Computed values

* (Si, Sn) co-doped monoclinic HfO₂ (P21/c) with 3.12% Si and 3.12% Sn on the cation sites, stress-free, Hf₃₀SiSnO₆₄ SQS supercell, one configuration: r2SCAN+rVV10 (remark: not checked against measurements) energy relative to the polar orthorhombic Pca2_1 phase -39.6 meV per formula unit